{"formula": "Au₁₂Pd₃V", "sg": "#123", "case": "Pd-site Cu (site 2 of 2), 1 in 6", "xc": "r2SCAN meta-GGA", "substitution energy [eV]": 0.35}
{"formula": "gahnite (Al₂O₄Zn)", "case": "Zn-site Ru, 1 in 4", "xc": "GGA-PBEsol", "substitution energy [eV]": 5.76}
{"formula": "CdMg₃Se₄", "sg": "#215", "case": "Se-site As, 1 in 16", "xc": "DFT-LDA", "remark": "doubtful: it includes the strain energy of another functional's geometry", "substitution energy [eV]": 2.72}
{"formula": "rock-salt ScS", "sg": "Fm-3m", "case": "Zn substituting for Sc, 1 in 16", "xc": "HSE06 hybrid DFT", "remark": "doubtful: it includes the strain energy of another functional's geometry", "substitution energy [eV]": 2.84}